Calculated properties

Task: estimate the GLLB-SC result for double perovskite TaAlSr2O6 (+1.2% uniaxial strain along [001]).
Answer: theoretical lowest direct bandgap 6.235 eV

Task: estimate the r2SCAN result for CsI2 (C2/m) (+6.75% shear strain between [010] and [100]).
Answer: theoretical lowest direct bandgap 1.890 eV

Q: What does HSE06 give for GaHg2AgTe4 (I-42m) (-2.4% biaxial strain in the (001) plane)?
A: The theoretical lowest direct bandgap is 0.528 eV, the strain energy Es is 5.758 meV/atom and the ⟨σ∥⟩ (tension positive) is -1.166 GPa.

Q: What does evGW0@r2SCAN give for CaGe3S4 (Pm) (-2.4% biaxial strain in the (010) plane)?
A: The theoretical lowest direct bandgap is 0.890 eV.

Task: estimate the M06-2X result for AlBSb2 (Pmn2_1).
Answer: theoretical lowest direct bandgap 2.462 eV

Q: What does DD-PBE0+SOC give for In2B2O4SeS (Cm)?
A: The theoretical lowest direct bandgap is 2.847 eV.

Q: What does evGW0@r2SCAN give for InKTe2 (I-4m2)?
A: The theoretical lowest direct bandgap is 2.083 eV.

Q: What does DD-PBE0 give for AcMgGeBr (R-3m) (at 0.5 GPa)?
A: The theoretical lowest direct bandgap is 1.599 eV.

Task: estimate the SCAN+rVV10 result for LiInGeF6 (P312).
Answer: theoretical lowest direct bandgap 4.318 eV

Task: estimate the DSH result for TiGeO4 (Cmmm) (+0.75% uniaxial strain along [001]).
Answer: theoretical lowest direct bandgap 3.703 eV

Q: What does DD-RSH-CAM give for AsNO (P3_2)?
A: The theoretical lowest direct bandgap is 5.174 eV.

Task: estimate the M11-L result for Zn2MgS2Se (P3m1) (on the lattice of CdZn2S2Se).
Answer: theoretical lowest direct bandgap 1.837 eV

Q: What does r2SCAN give for Zr2Pt2SnSi (R3m) (on the lattice of Zr2Pt2GeSi)?
A: The theoretical lowest direct bandgap is 1.624 eV.

Task: estimate the QSGW result for GaPtNb (F-43m).
Answer: theoretical lowest direct bandgap 0.914 eV

Q: What does mBEEF give for Sn2Cs2Cl5I (Amm2) (+2% biaxial strain in the (001) plane)?
A: The theoretical lowest direct bandgap is 1.662 eV.

Q: What does DD-RSH-CAM give for Y4MgSe7 (Cm) (+1% uniaxial strain along [010])?
A: The theoretical lowest direct bandgap is 2.240 eV.

Task: estimate the HSE06 result for Sr3Lu4O9 (R3).
Answer: theoretical lowest direct bandgap 4.994 eV

Task: estimate the DD-RSH-CAM result for Al3BN4 (P-43m) (+1% biaxial strain in the (110) plane, other dimensions held).
Answer: theoretical lowest direct bandgap 5.450 eV

Q: What does MN12-SX give for InGa2Al2P5 (Imm2)?
A: The theoretical lowest direct bandgap is 2.058 eV.

Q: What does DD-PBE0 give for YCdRbBr5Cl (P1) (+1% uniaxial strain along [001])?
A: The theoretical lowest direct bandgap is 6.189 eV.

Task: estimate the HSE06 result for wurtzite MgTe (P63mc) (at 1 GPa).
Answer: theoretical lowest direct bandgap 3.432 eV
In the lab, MgTe (β, wurtzite, P63mc) at ambient pressure shows a band gap of 3.49 eV (direct).

Task: estimate the HSE06 result for Al3BP4 (Amm2) (on the lattice of Ga3BP4).
Answer: theoretical lowest direct bandgap 1.826 eV

Task: estimate the PBE0 result for CaSrNBr (P-3m1).
Answer: theoretical lowest direct bandgap 3.888 eV

Task: estimate the GW (G₀W₀@r2SCAN) result for Rb4SeTe (R-3m) (-3.6% biaxial strain in the (11-20) plane).
Answer: theoretical lowest direct bandgap 3.493 eV